{"compound": "double perovskite MoFeSr2O6", "space_group": "I4/m, No. 87", "system": "Nb replacing Mo (Nb_Mo), 1 out of 4", "method": "DFT-HSE06", "remark": "doubtful: it includes the strain energy of another functional's geometry", "substitutional energy [eV]": -3.26}
{"compound": "intermetallic Ta2Ru(110) slab", "space_group": "P4/mmm, No. 123", "system": "thickness t = 4.5 Å", "method": "DFT-HSE06", "workfunction [eV]": 4.51}
{"compound": "Ga3AgAs2Se2", "space_group": "P-4m2, No. 115", "system": "Pb replacing Ga (Pb_Ga) (next to 2 As and 2 Se), 1 out of 12", "method": "SCAN+rVV10", "remark": "doubtful: it includes the strain energy of another functional's geometry", "substitutional energy [eV]": 1.49}
{"compound": "SrMg2Cu2Sn2", "space_group": "R-3m", "method": "DFT-PBEsol", "elastic stiffness c33 [GPa]": 77.08, "elastic stiffness c44 [GPa]": 29.59, "VRH Poisson's ratio": 0.184, "polycrystalline longitudinal sound velocity [km/s]": 4.114, "aggregate shear-wave velocity VS [km/s]": 2.560, "θD^el [K]": 300.2}
{"compound": "CdNi3O4", "space_group": "Pm-3n", "method": "OFR2", "density of states N(E) averaged over approximately EF ± 0.4 eV [states/eV per atom]": 0.358}
{"compound": "thallium copper fluoride TlCuF3", "space_group": "I4/mcm, No. 140", "system": "(100) face, thickness t = 5.9 Å", "method": "DFT-PBEsol", "surface energy σ [J/m²]": 0.26}
{"compound": "intermetallic Au2CuZn4", "space_group": "R-3m, No. 166", "system": "neutral vacancy on the Zn sublattice (V_Zn) (13-fold site), 28 atoms per supercell", "method": "DFT (LDA)", "density of states N(E) averaged over approximately EF ± 0.4 eV [states/eV per atom]": 0.266}
{"compound": "In4GaAs3Sb2", "space_group": "Cm", "system": "neutral As vacancy (site 3 of 3), 30-atom cell", "method": "DFT-r2SCAN", "theoretical gap between the highest occupied and lowest unoccupied levels [eV]": 0.000}
{"compound": "palladium telluride PdTe4", "space_group": "P-1, No. 2", "system": "neutral vacancy on the Pd sublattice (V_Pd), 30 atoms per supercell", "method": "OFR2", "density of states N(E) averaged over approximately EF ± 0.4 eV [states/eV per atom]": 0.530}
{"compound": "titanium nitride Ti4N3", "space_group": "I4/mmm, No. 139", "system": "(100) face, thickness t = 8.4 Å", "method": "HISS", "workfunction [eV]": 2.62}
{"compound": "intermetallic ScTaRuFe(110) slab", "space_group": "F-43m, No. 216", "system": "thickness t = 4.4 Å", "method": "DFT-PBEsol", "theoretical band gap [eV]": 0.00}
{"compound": "rock-salt ScSe", "space_group": "Fm-3m, No. 225", "method": "SOGGA11", "density of states N(E) averaged over approximately EF ± 0.4 eV [states/eV per atom]": 0.641}